First-principles data

[r2SCAN+rVV10] pristine Ru(0001), band of the C-C stretch of CH bonded to two C and Ru (mixed with the bend of CH bonded to two C and Ru; the highest in wavenumber of 3 such; 2 modes per cell) at the reacting site before the step C5H5* → C5H4* + H* (earlier: Cp is adsorbed alone), 1.0 nm² cell (remark: such values missed their lab check in r2SCAN+rVV10): intensity-weighted mean harmonic frequency = 1304 1/cm, harmonic wavenumber ν̃ of the deuterated analogue (D instead of H) = 1249 1/cm
[HSE06] C (Fd-3m), As on C's site next to N on C's site, charge +1, spin 1/2, about Cs symmetry: combined contribution of all arsenic atoms to the net spin magnetisation = 0.00 electrons, combined contribution of all carbon atoms to the net spin magnetisation = 0.83 electrons, combined contribution of all nitrogen atoms to the net spin magnetisation = 0.17 electrons
[rev-vdW-DF2 with HSE06 band edges] cubic Dy2O3, Ti at the Dy position, on the 8a site with 6 O neighbours at a mean 2.28 Å, with the pure elements as reservoirs (remark: the guest's 4f shell is frozen; not checked against measurements): defect formation energy with EF halfway between the VBM and CBM = 1.01 eV
[HSE06] β-Ga2O3, Zn–Ca complex (Zn_{Ga}–Ca_{Ga}), charge -1, spin 1/2, on the Ga site with 4 O at a mean 1.84 Å and the Ga site with 6 O at a mean 2.00 Å, about C1 symmetry, nucleus: O with 1 Ga at 1.86 Å, 1 Zn at 1.97 Å and 1 Ca at 2.24 Å, with the most spin: ¹⁷O principal hyperfine coupling constant (smallest in magnitude) = 63.0 MHz, oxygen-17 hyperfine interaction tensor eigenvalue with the middle absolute value = 64.9 MHz, largest-magnitude principal value of the ¹⁷O hyperfine tensor = -305 MHz, core contribution to the ¹⁷O Fermi contact term = 104 MHz
[r2SCAN+rVV10] La,Ta-codoped polar orthorhombic Hf0.5Zr0.5O2 (Pca2₁) with 6.25% La and 6.25% Ta on the cation sites, clamped to the polar phase's (001) plane at -2% biaxial strain, in its own lowest orientation, one quasi-random Hf14Zr14La2Ta2O64 cell: effective coordination number of Ta = 6.5, mean Ta bond length = 2.043 Å, effective coordination number of O = 3.3, mean O bond length = 2.135 Å
[optB88-vdW//rev-vdW-DF2] surface step Si2H6* → SiH3SiH2* + H* on the Ni termination of δ-Ni2Si(100) (cell axes b < a < c) covered beforehand with 5.7 CO per nm², 1.05 nm² cell (remark: the same calculation in rev-vdW-DF2 missed its lab check on clean surfaces' barriers; an adsorbate has partly split; it may split as it lands): activation energy from the adsorbed reactant = 0.18 eV
[RPBE] single In atom adsorbed on Ag(100) (remark: the same calculation in r2SCAN+rVV10 missed its lab check on barriers): ΔE_hop, easy direction = 0.222 eV, E_exch, barrier for swapping with a top-layer atom = 0.431 eV
[HISS] β-Si3N4, vacancy–C complex (V_{N}–C_{N}), on the N site with 3 Si neighbours at a mean 1.73 Å and the N site with 3 Si neighbours at a mean 1.74 Å, net spin 0 μB at charge +2 and 1 μB at charge +1, in a metastable form at charge +1 (remark: one charge is never the lowest (negative U); such barriers missed their lab check, and real ones can be far lower): Marcus activation energy for electron capture by the defect in charge state +2 = 0.88 eV, classical barrier for hole capture at charge state +1 (configuration-coordinate diagram) = 0.01 eV, non-radiative hole-capture barrier by Marcus theory, starting from charge state +1 = 0.00 eV
[r2SCAN+rVV10] Si(100)-(2×1), with one H on each dimer atom, etch step (*Si)2(*SiH)SiH + CF3(g) → (*Si)2(*SiH)Si• + CHF3(g) (CF3• taking H), 1.18 nm² cell: zero-point energy correction to the barrier relative to the adsorbed reactant = -0.05 eV, ΔZPE (separated reactants → TS) = -0.05 eV, vibrational zero-point correction to ΔE_ads of the unreacted molecule = 0.01 eV, change in zero-point energy from isolated reactants to isolated products = 0.14 eV
[r²SCAN] SiC (P63mc, No. 186), mode I cleavage on (0001), 6H polytype, cut between atomic planes 1.89 Å apart, with Si outermost on one side and C on the other (remark: may depend on the slab's thickness): maximum atomic moment m_max in the large-separation limit of rigid cleavage = 0.45 μ_B
[detailed balance with unit sticking on r2SCAN+rVV10//rev-vdW-DF2] AlH(CH3)I on Al/Cu-terminated θ-CuAl2(101) (remark: the same calculation in rev-vdW-DF2 missed its lab check on binding energies): log10(k_des/s⁻¹) at 200 °C = -2.5, log10(k_des/s⁻¹) at 300 °C = 1.0, log10(k_des/s⁻¹) at 400 °C = 3.3
[PBEsol on r2SCAN geometries] one extra W atom in amorphous SiC:H containing 42% H, charge +1, Fermi level at mid-gap, mean over cells' lowest sites (remark: not checked against measurements; the glass is a bond-switching model; an electronic state is unsure): solution energy relative to bulk W = 3.88 eV, insertion energy relative to an isolated W atom = -5.27 eV
[r²SCAN] hexagonal GeO2, Ir at the Ge position (remark: this charge state isn't settled): Ir–O nearest-neighbour bond length for charge 0 = 1.89 Å, off-center displacement of Ir (charge state 0) = 0.24 Å, Ir–O nearest-neighbour bond length for charge -1 = 1.98 Å, off-center displacement of Ir (charge state -1) = 0.14 Å, Ir–O nearest-neighbour bond length for charge -2 = 1.88 Å, off-center displacement of Ir (charge state -2) = 0.60 Å
[r²SCAN] amorphous Ga-Zn oxide (Ga:Zn = 2:1), Ga atom (neighbours O at 1.88, 1.90, 1.97 and 2.01 Å; H at 1.65 Å; nearest metal Ga at 2.94 Å; 1.65 Å from the defect) at an O vacancy holding one H (charge +1; as H on metal; the missing O was bonded to 2 Ga and 1 Zn; nearest metals Zn at 1.7 Å, Ga at 1.8 Å, Ga at 3.1 Å, Ga at 3.3 Å and Ga at 3.3 Å) (remark: not checked against measurements; a learned potential made the glass; without the cell's charged background, about 0.2 eV higher per unit of positive charge; with the core hole its sign may differ): initial-state gallium 1s core-electron binding energy minus its mean value in the film without defects = 0.20 eV, initial-state gallium 1s core-electron binding energy minus that of the same atom without the defect = 0.35 eV
[r2SCAN on HSE06 geometries] h-BN (P63/mmc, No. 194), N–Al complex (N_{B}–Al_{B}), at the measured lattice, charge +1, spin 1/2, about C1 symmetry, nucleus: N with 1 N at 1.38 Å and 2 B at 1.46 to 1.48 Å, 1.38 Å from the atom with the most spin: CQ(¹⁴N) = 5.21 MHz, net unpaired spin inside the atomic Voronoi polyhedron = 0.096 electrons
[HISS] zircon (ZrSiO4), N at the O position, net spin 0 μB at charge +5 and 1 μB at charge +4, in a metastable form at charge +4 (remark: it has rearranged away from the named sites; the same atoms are lower as another defect; an unsure charge correction; one vibration describes it poorly; such values missed their lab check): Huang–Rhys factor in charge state +5, starting from the geometry of charge state +4 = 55, effective phonon energy at charge +5, +5/+4 configuration coordinate = 69 meV, Huang–Rhys factor in charge state +4, starting from the geometry of charge state +5 = 8.1, effective phonon energy at charge +4, +5/+4 configuration coordinate = 63 meV, 0 K emission peak width (FWHM) for capture of a CBM electron by the +5 charge state = 0.41 eV
[transition-state theory with Eckart tunneling on PW6B95-D3(BJ)//ωB97X-D3(BJ)] gas-phase protolysis Ti(N(CH3)2)2Cl2 + N2H4 → Ti(N(CH3)2)(NH2NH)Cl2 + HN(CH3)2 (remark: the same calculation in ωB97M-V missed its lab check on rates): log₁₀[k∞(100 °C)/(cm³ molec⁻¹ s⁻¹)] = -19.1, log₁₀[k∞(200 °C)/(cm³ molec⁻¹ s⁻¹)] = -18.5, log₁₀[k∞(300 °C)/(cm³ molec⁻¹ s⁻¹)] = -18.0, log₁₀[k∞(400 °C)/(cm³ molec⁻¹ s⁻¹)] = -17.6
[r²SCAN] m-HfO2, N–Ti complex (N_{i}–Ti_{Hf}), charge -1, on the O site with 3 Hf at 2.04 to 2.14 Å: net Bader charge of one oxygen atom located 0.9 Å from the centre of the defect = -0.80 e, net Bader charge of one oxygen atom located 2.2 Å from the centre of the defect = -1.23 e, net Bader charge of one oxygen atom located 2.4 Å from the centre of the defect = -1.32 e, net Bader charge of one hafnium atom located 2.5 Å from the centre of the defect = 2.61 e, net Bader charge of one oxygen atom located 2.6 Å from the centre of the defect = -1.25 e, net Bader charge of one oxygen atom located 2.7 Å from the centre of the defect = -1.33 e
[PBEsol] alpha-cristobalite SiO2 (101) surface carrying 4.9 × 10¹⁴ single silanols/cm², band of the C-C stretch of CH bonded to two C and Ru (mixed with the bend of CH bonded to two C and Ru; the higher in wavenumber of 2 such; 2 modes per cell) at the reacting site before the step O-Ru(C5H5)* + H2O + H2O → O-Ru(OH)* + CpH + H2O (earlier: RuCp2 binds at O-H and loses Cp as CpH), 1.6 nm² cell: mean length of the bonds involved in the stretch = 1.440 Å
[rev-vdW-DF2//r2SCAN+rVV10] initially bare Pd(111), after adsorbing 3.8 Br per nm², reaction Br(g) → Br(surface), 0.79 nm² cell (remark: r2SCAN+rVV10 missed its lab check; its electronic state is in doubt; r2SCAN+rVV10's magnetism here may be an artefact): ΔEr averaged over coverage from 0 to this value = -3.08 eV
[r2SCAN on r2SCAN+rVV10 geometries] Ti-doped 2H-MoS2 (P63/mmc) with 2% of Mo sites substituted (3.7×10²⁰ cm⁻³), bulk layered crystal, periodic array of neutral dopants, at the undoped r2SCAN+rVV10 lattice, no spin-orbit coupling (remark: not checked against measurements; its carriers just fill a band of the ordered array, and might be free in a random alloy): VBM shift upon doping, with host-core alignment = 0.098 eV, fraction of spectral weight preserved at the valence band edge = 87 %, Ti share of the VB edge = 3.9 %, ΔE_CBM (doped minus undoped, host cores aligned) = 0.027 eV, fraction of spectral weight preserved at the conduction band edge = 98 %, Ti contribution to the conduction band minimum = 0.2 %
[r²SCAN] amorphous Cu50Ta50 with one Ta atom replaced by Pd, mean over sites (remark: a learned potential made the glass): q_Bader(Pd) = -0.96 e, atoms-in-molecules (AIM) volume of Pd = 18.2 Å3, magnetic moment of Pd = 0 μ_B, first-neighbour distance of the Pd atom = 2.54 Å
[optB88-vdW//rev-vdW-DF2] CH2CCHCCH(ads) → CH2CCHCC(ads) + H(ads) on Al-terminated NiAl(100) (remark: the same calculation in rev-vdW-DF2 missed its lab check): activation energy from the adsorbed reactant = 1.33 eV, transition-state energy relative to the gas-phase reactant = -3.22 eV
[PBEsol on rescaled r2SCAN geometries] Mo3Si (Pm-3n, No. 223), unsupported (100) film with a thickness of 1.16 nm, made, 9 atomic layers, both faces Mo/Si-terminated, 300 K, current along the less conductive in-plane <100> axis (remark: not checked against measurements): width-normalised Sharvin conductance GSh/W = 10.4 G₀/nm, conductance per unit cross-section in the ballistic limit = 0.695 ×10¹⁵ S/m², bulk-normalized ballistic conductance per area = 0.858, relative conductivity σ/σ_bulk (constant-τ approximation, same τ for both) = 0.577
[PBEsol on r2SCAN geometries] NiSi2 (Fm-3m, No. 225), Rh at the Si position (remark: not checked against measurements; may not be converged with the cell's size): heat of solution of rhodium (references: bulk Rh and bulk Si) = -0.92 eV
[collision-limit rate theory on PBE0-D3(BJ)//ωB97X-D3(BJ)] gas-phase ligand exchange Al(CH3CH(CH3)O)(CH3)2 + Ga(CH3)3 → Al(CH3)3 + Ga(CH3CH(CH3)O)(CH3)2 (remark: not checked against measurements; no saddle was found, and the real rate may be far lower): decadic logarithm of an upper limit on the reaction rate constant in cm³ per molecule per second at 100 °C in the high-pressure limit = -17.7, decadic logarithm of an upper limit on the reaction rate constant in cm³ per molecule per second at 200 °C in the high-pressure limit = -16.0, decadic logarithm of an upper limit on the reaction rate constant in cm³ per molecule per second at 300 °C in the high-pressure limit = -14.8, decadic logarithm of an upper limit on the reaction rate constant in cm³ per molecule per second at 400 °C in the high-pressure limit = -14.0
[ωB97M-V//r2SCAN+rVV10] clean hexagonal La2O3(0001) surface, reaction LaCl3(PMe3)* + 3 H* (on O) → La vacancy holding 3 H + LaCl3(PMe3)(g) at a top La atom (originally bonded to 6 O), 1.20 nm² cell (remark: not checked against measurements; a state may be metastable): desorption energy of the volatile etch product = 4.89 eV
[PBE0-D3(BJ) on r2SCAN+rVV10 geometries] amorphous SiOCN with 11% H (modelled as Si40O40N18C10H14), reaction Si-N + HBr → Si-Br + H-N of one molecule with one Si-N bond, at one 1.74 Å bond picked as typical, with the attacked Si bonded to 3 O and 1 N, and the leaving N to 1 H and 2 Si at angles of 107° and 139° to the bond (remark: the same calculation in r2SCAN+rVV10 missed its lab check on reaction energies; the glass is a bond-switching model; the attacked bond doesn't fully break): reaction energy ΔE referenced to the isolated molecule and the bare glass, negative if favorable = 0.93 eV
[HISS] substitutional chlorine impurity (Cl_O) in amorphous In-Ga-Zn-O of composition In:Ga:Zn = 5:1:3, at an O site originally bonded to Ga at 1.79 Å, Zn at 1.88 Å, In at 2.10 Å (remark: a learned potential made the glass; not checked against measurements; one site in one model): Fermi level, counted upwards from the conduction band minimum, at which the ion takes two electrons and parts into a neutral O vacancy and a distant ion (charge +1) = -0.33 eV
[r²SCAN] TiSi (Pnma, No. 62), Cu at the Ti position, rich limits set by the pure elements or spontaneous vacancies, ignoring other compounds (remark: not checked against measurements): solution energy of Cu under Ti-rich conditions, relative to bulk Cu = 3.11 eV, solution energy of Cu under Si-rich conditions, relative to bulk Cu = 1.50 eV
[r²SCAN] RuAl (Pm-3m, No. 221), substitutional W on the Ru sublattice at an anti-phase boundary on (110), with a shift of 1/2[1-11], after sliding sideways from the ideal structure: relaxation volume far from the fault = 5.3 Å3
[CCSD(T)//ωB97X-D3(BJ)] gaseous SbCl2(OtBu), name: (tert-butoxo)dichloroantimony (remark: not checked against measurements; the ion is at best metastable): adiabatic IE = 9.54 eV